With r²SCAN, we obtain for Ca3Zn in #123 an atomic volume of 33.5 Å^3/atom. Calculations on LiCu4In in #216 with GGA-PBEsol yield a density of states N(E) averaged over approximately E_F ± 0.4 eV of 0.429 states/eV per atom.